Computed values

orthorhombic Cd2OSe (100) in Pnma, 6.0-Å-thick slab
functional: r2SCAN
valence band maximum below the vacuum level: 5.14 eV

HfNAt in Pmmn, sheet, 2 layers
functional: HSE06+D3
valence band maximum below the vacuum level: 5.53 eV

CsInBr3 in R-3, (10-10) surface, 4.7 Å film
functional: PBEsol
valence band maximum below the vacuum level: 5.37 eV

tetragonal Ba2BiCa2SSb (100) in I4mm, 10.4-Å-thick slab
functional: PBEsol
valence band maximum below the vacuum level: 2.91 eV

orthorhombic O5V2 (100) in Pmmn, 8.8-Å-thick slab
functional: LDA
valence band maximum below the vacuum level: 7.40 eV

monoclinic AgS2Y (100) in C2/m, 13.0-Å-thick slab
functional: TASK
valence band maximum below the vacuum level: 4.85 eV

cubic ClTl (001) in Fm-3m, 9.5-Å-thick slab
functional: LAK
valence band maximum below the vacuum level: 5.92 eV

hexagonal ordered In0.5Ga0.5Se0.5Te0.5 in P63mc, two-dimensional (2D) nanosheet, N = 3 layers
functional: LDA
remark: doubtful
valence band maximum below the vacuum level: 5.81 eV